DFT results

We ran r2SCAN+rVV10 on monoclinic As2PSb in Pm, monoclinic and found that its interband ε2 averaged over 800–2500 nm is 8.9. When orthorhombic Au3Y4Zn in Pmm2, orthorhombic is calculated with r2SCAN, the Y 4d electron count per atom (filled states) is 2.2, the mean energy of the filled yttrium 4d states measured from the Fermi level is -2.14 eV, the Au 5d electron count per atom (filled states) is 9.5, the mean energy of the filled gold 5d states measured from the Fermi level is -5.18 eV, the Zn 3d electron count per atom (filled states) is 9.9 and the mean energy of the filled zinc 3d states measured from the Fermi level is -7.34 eV. When BaPu(PO4)2 in C2/m is calculated with r2SCAN shifted to the HSE06 gap, the direct absorption onset at α = 1 μm⁻¹ is 3.87 eV, the calculated absorption onset energy minus bandgap is 0.80 eV, the direct absorption onset at α = 10 μm⁻¹ is 4.95 eV, the coefficient of direct absorption for 589 nm light is 0.00 per μm and the ideal solar conversion efficiency of a 0.5 micron thick PV cell without phonon-assisted absorption is 0.9 %. We ran r2SCAN+U on rhombohedral CeI6Li2Na in R3, rhombohedral and found that its magnetic moment at the Ce site is 1.03 Bohr magnetons. When orthorhombic EuSnTl2 in Cmcm, orthorhombic is calculated with r2SCAN, the closest Tl–Sn contact distance is 3.25 Å and the closest Eu–Tl contact distance is 3.38 Å. When FeRuSi2 in Pmma is calculated with r2SCAN, the CIE L* is 72, the CIELAB a* is -2, the b* coordinate in CIELAB colour space is -2 and the C* is 3. When HfTa4Fe5 in P4/mmm is calculated with r2SCAN, the average volume per atom is 14.6 Å3/atom. We ran r2SCAN+rVV10 on orthorhombic AsBaMgPSr in Cmc2_1, orthorhombic and found that its size of the Sr NMR quadrupolar coupling CQ is 47.1 MHz, its max. NQR freq. (Sr) is 7.78 MHz, its Mg-site Vzz is -0.70 ×10²¹ V/m², its EFG asymmetry parameter η at the Mg site is 0.69, its size of the Mg NMR quadrupolar coupling CQ is 3.39 MHz and its max. NQR freq. (Mg) is 0.943 MHz. When monoclinic AgPS2 in C2/c, monoclinic is calculated with r2SCAN, the electron mass 13° off the [101] direction is 0.49 mₑ, the b-axis electron effective mass is 3.4 mₑ and the electron mass 12° off the [10−1] direction is 3.6 mₑ. When tetragonal Al2CrIr2NiZr2 in P-4m2, tetragonal is calculated with r2SCAN, the interband ε2 averaged over 800–2500 nm is 15. When Fe7Zn in Fm-3m is calculated with r2SCAN, the mean Fe Bader volume is 12.1 Å3 and the mean Zn Bader volume is 12.2 Å3. When monoclinic Hf2Mn3Si in C2/m, monoclinic is calculated with r2SCAN, the enthalpy of formation is -0.40 eV per atom. We ran r2SCAN+rVV10 on monoclinic C14H8N2O2 in P2_1/c, monoclinic and found that its hole effective mass at 5° from the a axis is 3.6 mₑ, its hole eff. mass (5° from ab-plane normal) is 21 mₑ and its m*h,b is 30 mₑ. We ran r2SCAN+U+rVV10 on TlCuBr5 in C2/c and found that its bromine 4p band centre (filled states only, valence band top at zero) is -1.61 eV. When monoclinic Br3CuSn in C2/m, monoclinic is calculated with HSE06, the calculated minimum direct energy gap is 2.71 eV, the calculated Eg (with SOC) is 2.52 eV and the calculated direct gap Eg,dir with spin-orbit coupling included is 2.65 eV. When tetragonal GaNi6Sb in P4/mmm, tetragonal is calculated with r2SCAN, the ρ × λ (worst axis) is 51.3 ×10⁻¹⁶ Ω m². We ran r2SCAN on rhombohedral InNa6Sn2 in R-3m, rhombohedral and found that its interband part of Im ε(ω) at a photon energy of 3 eV is 13 and its interband part of Im ε(ω) at a photon energy of 5 eV is 2.7. We ran r2SCAN+rVV10 on monoclinic S4SbV in C2/m, monoclinic and found that its mean V Bader volume is 9.5 Å3, its mean Sb Bader volume is 15.2 Å3 and its mean S Bader volume is 25.5 Å3. We ran r2SCAN on tetragonal GaPt4Sb in P4/mmm, tetragonal and found that its size of the Sb NMR quadrupolar coupling CQ is 88.3 MHz and its max. NQR freq. (Sb) is 26.5 MHz. We ran r2SCAN on orthorhombic Ca3Cu4Si4 in Immm, orthorhombic and found that its Cu-site Vzz is -2.34 ×10²¹ V/m², its EFG asymmetry parameter η at the Cu site is 0.55, its size of the Cu NMR quadrupolar coupling CQ is 12.4 MHz and its max. NQR freq. (Cu) is 6.52 MHz. When LaPd2In2 in I4/mmm is calculated with r2SCAN, the real part of the dielectric function at 633 nm is -7.1 and the imaginary part of the dielectric function at 633 nm is 10. When monoclinic Ba2CoO8P2 in P2_1/c, monoclinic is calculated with r2SCAN+U, the AFM–PM transition temperature TN is 3.5 K, the mean-field critical temperature is 5.4 K, the θCW is -5.7 K, the magnon bandwidth is 0.95 meV, the max. magnon speed is 0.55 km s⁻¹ and the lowest magnon velocity is 0.37 km s⁻¹. We ran r2SCAN on tetragonal BaN2Rh2Sr in P-4m2, tetragonal and found that its interband part of Im ε(ω) at a photon energy of 0.5 eV is 24, its interband part of Im ε(ω) at a photon energy of 0.75 eV is 11, its interband part of Im ε(ω) at a photon energy of 1 eV is 7.0, its interband part of Im ε(ω) at a photon energy of 1.25 eV is 6.2, its interband part of Im ε(ω) at a photon energy of 1.5 eV is 6.4 and its interband part of Im ε(ω) at a photon energy of 2 eV is 4.0. When G-phase Mg6Ni16Si7 is calculated with r2SCAN, the nickel 3d density of states at the Fermi energy per eV per nickel atom is 0.70 and the silicon 3p density of states at the Fermi energy per eV per silicon atom is 0.43. When tetragonal GaMnPdPt in I-4m2, tetragonal is calculated with r2SCAN, the enthalpy of formation is -0.65 eV per atom. We ran r2SCAN on tetragonal BRh3Sn in I4/mcm, tetragonal and found that its interband part of Im ε(ω) at a photon energy of 0.5 eV is 49, its interband part of Im ε(ω) at a photon energy of 0.75 eV is 29, its interband part of Im ε(ω) at a photon energy of 1 eV is 20, its interband part of Im ε(ω) at a photon energy of 1.25 eV is 19, its interband part of Im ε(ω) at a photon energy of 1.5 eV is 31 and its interband part of Im ε(ω) at a photon energy of 2 eV is 22. When triclinic FO4RbS in P-1, triclinic is calculated with r2SCAN, the shear modulus G is 10.4 GPa, the Young's modulus is 26.4 GPa, the Poisson's ratio (μ) is 0.26, the density ρ is 3.08 g/cm3, the bulk modulus of elasticity is 17.9 GPa and the AU is 0.49. When tetragonal MgRu5Si2Y2 in P4/mbm, tetragonal is calculated with r2SCAN, the CIE L* is 72, the CIELAB a* is -1, the b* coordinate in CIELAB colour space is -1 and the C* is 2. When Cu4AuAl in C2/m is calculated with r2SCAN, the Fermi-level DOS including spin-orbit effects is 0.30 per eV per atom. We ran r2SCAN shifted to the HSE06 gap on monoclinic F7Fr3Y in Cm, monoclinic and found that its RI at 589 nm (17° from the c axis) is 1.52, its index of refraction at 59° to the a-axis for a wavelength of 589 nm is 1.55 and its real part of the refractive index for E ∥ b at 589 nm is 1.63. We ran r2SCAN+rVV10 on monoclinic FN2Tl in Cm, monoclinic and found that its a-axis hole mass mh,a is 1.4 mₑ and its m*h,b is 1.5 mₑ. When tetragonal Si2Tc2Th in I4/mmm, tetragonal is calculated with r2SCAN, the thorium 6d density of states at the Fermi energy per eV per thorium atom is 0.76, the thorium 5f density of states at the Fermi energy per eV per thorium atom is 0.21, the technetium 4d density of states at the Fermi energy per eV per technetium atom is 1.40 and the silicon 3p density of states at the Fermi energy per eV per silicon atom is 0.20.